[r2SCAN] low-density amorphous InGaZnO₄ (4.75 g/cm³), Ga atom (bonded to 4 O; 3.25 Å from the defect) at an O vacancy holding one H (charge +1; as H on metal; the missing O was bonded to 3 In; nearest metals In at 2.0 Å, In at 2.2 Å, In at 2.3 Å, Ga at 3.2 Å and Zn at 3.6 Å) (remark: not checked against measurements; a learned potential made the glass; without the cell's charged background, about 0.2 eV higher per unit of positive charge; with the core hole its sign may differ): Ga 1s XPS binding energy shift (initial-state approximation) referenced to the mean of all Ga sites in the defect-free film = -0.08 eV, initial-state chemical shift of the Ga 1s XPS binding energy from the same atom's defect-free value = 0.05 eV
[r2SCAN] Ga₂O₃ with an amorphous structure, Ga atom (bonded to 5 O; to 6 O without the defect; 2.14 Å from the defect) at an O vacancy (charge +2; the missing O was bonded to 3 Ga; nearest metals Ga at 2.1 Å, Ga at 2.1 Å, Ga at 2.3 Å, Ga at 2.7 Å and Ga at 3.1 Å) (remark: not checked against measurements; a learned potential made the glass; without the cell's charged background, about 0.2 eV higher per unit of positive charge; with the core hole its sign may differ): Ga 1s XPS binding energy shift (initial-state approximation) referenced to the mean of all Ga sites in the defect-free film = 0.15 eV, initial-state chemical shift of the Ga 1s XPS binding energy from the same atom's defect-free value = 0.66 eV
[r2SCAN] amorphous In-Ga-Zn oxide (In:Ga:Zn = 1:3:2), Ga atom (bonded to 4 O; 3.93 Å from the defect) at an O vacancy holding one H (charge +1; as H on metal; the missing O was bonded to 2 Ga and 1 Zn; nearest metals Ga at 1.7 Å, Zn at 1.9 Å, Ga at 2.1 Å, Ga at 2.9 Å and In at 3.5 Å) (remark: not checked against measurements; a learned potential made the glass; without the cell's charged background, about 0.2 eV higher per unit of positive charge; with the core hole its sign may differ): Ga 1s XPS binding energy shift (initial-state approximation) referenced to the mean of all Ga sites in the defect-free film = -0.02 eV, initial-state chemical shift of the Ga 1s XPS binding energy from the same atom's defect-free value = -0.03 eV
[r2SCAN] In-Ga-Zn oxide (amorphous, 1:3:6 metal atomic ratio), Ga atom (bonded to 4 O; 2.73 Å from the defect) (the higher in shift of 2 such) at an O vacancy holding two H (charge +2; as one H on metal and a hydroxyl; the missing O was bonded to 1 Ga and 3 Zn; nearest metals Ga at 1.7 Å, Zn at 2.0 Å, Zn at 2.1 Å, Zn at 2.4 Å and Ga at 3.3 Å) (remark: not checked against measurements; a learned potential made the glass; includes a lasting rearrangement of the glass; without the cell's charged background, about 0.2 eV higher per unit of positive charge; with the core hole its sign may differ): Ga 1s XPS binding energy shift (initial-state approximation) referenced to the mean of all Ga sites in the defect-free film = 0.45 eV, initial-state chemical shift of the Ga 1s XPS binding energy from the same atom's defect-free value = 0.07 eV
[r2SCAN] non-crystalline In-Ga oxide of metal composition In:Ga = 1:2, Ga atom (bonded to 4 O; 3.71 Å from the defect) at interstitial H (charge -1; as H on metal; nearest metals In at 1.8 Å, Ga at 1.9 Å, Ga at 3.2 Å, In at 3.3 Å and Ga at 3.7 Å) (remark: not checked against measurements; a learned potential made the glass; usually not the lowest form at this charge; without the cell's charged background, about 0.2 eV higher per unit of positive charge; with the core hole its sign may differ): Ga 1s XPS binding energy shift (initial-state approximation) referenced to the mean of all Ga sites in the defect-free film = -0.14 eV, initial-state chemical shift of the Ga 1s XPS binding energy from the same atom's defect-free value = -0.06 eV
[r2SCAN] In-Ga-Zn oxide (amorphous, 2:1:1 metal atomic ratio), Ga atom (bonded to 4 O; 3.75 Å from the defect) at an O vacancy holding two H (charge 0; as two H on metals; the missing O was bonded to 4 In; nearest metals In at 1.9 Å, In at 2.4 Å, In at 2.6 Å, In at 3.5 Å and In at 3.6 Å) (remark: not checked against measurements; a learned potential made the glass; includes a lasting rearrangement of the glass; with the core hole its sign may differ): Ga 1s XPS binding energy shift (initial-state approximation) referenced to the mean of all Ga sites in the defect-free film = 0.33 eV, initial-state chemical shift of the Ga 1s XPS binding energy from the same atom's defect-free value = -0.01 eV
[r2SCAN] In-Ga-Zn oxide (amorphous, 4:2:3 metal atomic ratio), Ga atom (with a share of the trapped electrons; neighbours O at 1.85, 1.90 and 1.95 Å; nearest metal In at 2.61 Å; 2.29 Å from the defect) at interstitial H (charge -1; as a hydroxyl; nearest metals Zn at 2.3 Å, Ga at 2.3 Å, Zn at 2.6 Å, Zn at 2.7 Å and In at 2.7 Å) (remark: not checked against measurements; a learned potential made the glass; metals trap two of the electrons, and in HSE06 such forms are almost never as stable as charge +1; without the cell's charged background, about 0.2 eV higher per unit of positive charge; with the core hole its sign may differ): Ga 1s XPS binding energy shift (initial-state approximation) referenced to the mean of all Ga sites in the defect-free film = 0.32 eV, initial-state chemical shift of the Ga 1s XPS binding energy from the same atom's defect-free value = 0.19 eV
[r2SCAN] In-Ga-Zn oxide (amorphous, 1:2:1 metal atomic ratio), Ga atom (bonded to 4 O; 3.39 Å from the defect) at an O vacancy holding one H (charge +1; as H on metal; the missing O was bonded to 3 Ga; nearest metals Ga at 1.9 Å, Ga at 2.3 Å, Ga at 2.3 Å, Zn at 2.5 Å and Ga at 3.4 Å) (remark: not checked against measurements; a learned potential made the glass; without the cell's charged background, about 0.2 eV higher per unit of positive charge; with the core hole its sign may differ): Ga 1s XPS binding energy shift (initial-state approximation) referenced to the mean of all Ga sites in the defect-free film = -0.02 eV, initial-state chemical shift of the Ga 1s XPS binding energy from the same atom's defect-free value = 0.15 eV
[r2SCAN] amorphous In-Ga-Zn oxide (In:Ga:Zn = 2:3:1), Ga atom (bonded to 4 O; 3.71 Å from the defect) at interstitial H (charge +1; as a hydroxyl; nearest metals Ga at 2.6 Å, In at 2.6 Å, Ga at 2.7 Å, In at 2.8 Å and In at 3.0 Å) (remark: not checked against measurements; a learned potential made the glass; without the cell's charged background, about 0.2 eV higher per unit of positive charge; with the core hole its sign may differ): Ga 1s XPS binding energy shift (initial-state approximation) referenced to the mean of all Ga sites in the defect-free film = -0.11 eV, initial-state chemical shift of the Ga 1s XPS binding energy from the same atom's defect-free value = 0.01 eV
[r2SCAN] In-Ga-Zn oxide (amorphous, 2:1:3 metal atomic ratio), Ga atom (with a share of the trapped electrons; neighbours O at 1.88, 1.94, 1.95 and 2.14 Å; nearest metal In at 2.80 Å; 1.66 Å from the defect) at an O vacancy (charge 0; the missing O was bonded to 1 In, 1 Ga and 2 Zn; nearest metals Ga at 1.7 Å, In at 1.9 Å, Zn at 2.0 Å, Zn at 2.6 Å and Ga at 2.8 Å) (remark: not checked against measurements; a learned potential made the glass; it may ionize in a larger cell; with the core hole its sign may differ): Ga 1s XPS binding energy shift (initial-state approximation) referenced to the mean of all Ga sites in the defect-free film = 0.22 eV, initial-state chemical shift of the Ga 1s XPS binding energy from the same atom's defect-free value = 0.09 eV
[r2SCAN] In-Ga-Zn oxide (amorphous, 1:4:1 metal atomic ratio), Ga atom (bonded to 5 O; 3.04 Å from the defect) at an O vacancy holding two H (charge 0; as two H on metals; the missing O was bonded to 1 In and 2 Ga; nearest metals Ga at 2.1 Å, Ga at 2.4 Å, In at 2.5 Å, Ga at 2.9 Å and Ga at 3.3 Å) (remark: not checked against measurements; a learned potential made the glass; with the core hole its sign may differ): Ga 1s XPS binding energy shift (initial-state approximation) referenced to the mean of all Ga sites in the defect-free film = -0.34 eV, initial-state chemical shift of the Ga 1s XPS binding energy from the same atom's defect-free value = 0.08 eV
[r2SCAN] non-crystalline Ga-Zn oxide of metal composition Ga:Zn = 1:1, Ga atom (neighbours O at 1.77, 1.84 and 1.88 Å; H at 1.65 Å; nearest metal Zn at 2.66 Å; 1.65 Å from the defect) at an O vacancy holding two H (charge 0; as two H on metals; the missing O was bonded to 2 Ga and 2 Zn; nearest metals Ga at 1.9 Å, Zn at 2.3 Å, Zn at 2.7 Å, Zn at 3.0 Å and Ga at 3.0 Å) (remark: not checked against measurements; a learned potential made the glass; with the core hole its sign may differ): Ga 1s XPS binding energy shift (initial-state approximation) referenced to the mean of all Ga sites in the defect-free film = -0.39 eV, initial-state chemical shift of the Ga 1s XPS binding energy from the same atom's defect-free value = -0.42 eV
[r2SCAN] In-Ga-Zn oxide (amorphous, 2:2:1 metal atomic ratio), Ga atom (bonded to 4 O; 2.49 Å from the defect) at interstitial H (charge -1; as a hydroxyl; nearest metals Zn at 2.5 Å, Ga at 2.5 Å, In at 2.7 Å, Ga at 2.8 Å and Ga at 2.8 Å) (remark: not checked against measurements; a learned potential made the glass; metals trap two of the electrons, and in HSE06 such forms are almost never as stable as charge +1; without the cell's charged background, about 0.2 eV higher per unit of positive charge; with the core hole its sign may differ): Ga 1s XPS binding energy shift (initial-state approximation) referenced to the mean of all Ga sites in the defect-free film = 0.16 eV, initial-state chemical shift of the Ga 1s XPS binding energy from the same atom's defect-free value = 0.21 eV
[r2SCAN] In-Ga-Zn oxide (amorphous, 3:1:2 metal atomic ratio), Ga atom (bonded to 4 O; 3.79 Å from the defect) at interstitial H (charge -1; as H on metal; nearest metals Zn at 1.7 Å, Zn at 1.7 Å, In at 3.0 Å, In at 3.2 Å and Ga at 3.3 Å) (remark: not checked against measurements; a learned potential made the glass; the structure isn't a minimum in HSE06; usually not the lowest form at this charge; includes a lasting rearrangement of the glass; without the cell's charged background, about 0.2 eV higher per unit of positive charge; with the core hole its sign may differ): Ga 1s XPS binding energy shift (initial-state approximation) referenced to the mean of all Ga sites in the defect-free film = 0.16 eV, initial-state chemical shift of the Ga 1s XPS binding energy from the same atom's defect-free value = 0.04 eV
[r2SCAN] non-crystalline In-Ga oxide of metal composition In:Ga = 3:1, Ga atom (bonded to 4 O; 3.32 Å from the defect) at an O vacancy holding two H (charge +2; as one H on metal and a hydroxyl; the missing O was bonded to 1 In and 2 Ga; nearest metals Ga at 1.7 Å, Ga at 2.2 Å, In at 2.4 Å, In at 3.2 Å and Ga at 3.4 Å) (remark: not checked against measurements; a learned potential made the glass; includes a lasting rearrangement of the glass; without the cell's charged background, about 0.2 eV higher per unit of positive charge; with the core hole its sign may differ): Ga 1s XPS binding energy shift (initial-state approximation) referenced to the mean of all Ga sites in the defect-free film = 0.15 eV, initial-state chemical shift of the Ga 1s XPS binding energy from the same atom's defect-free value = 0.01 eV
[r2SCAN] amorphous In-Ga-Zn oxide (In:Ga:Zn = 1:1:4), Ga atom (bonded to 4 O; 3.96 Å from the defect) at an O vacancy holding one H (charge -1; as H on metal; the missing O was bonded to 1 Ga and 2 Zn; nearest metals Ga at 1.9 Å, Zn at 2.0 Å, Zn at 2.5 Å, Zn at 3.5 Å and Zn at 3.6 Å) (remark: not checked against measurements; a learned potential made the glass; metals trap two of the electrons, and in HSE06 such forms are almost never as stable as charge +1; includes a lasting rearrangement of the glass; without the cell's charged background, about 0.2 eV higher per unit of positive charge; with the core hole its sign may differ): Ga 1s XPS binding energy shift (initial-state approximation) referenced to the mean of all Ga sites in the defect-free film = -0.17 eV, initial-state chemical shift of the Ga 1s XPS binding energy from the same atom's defect-free value = 0.10 eV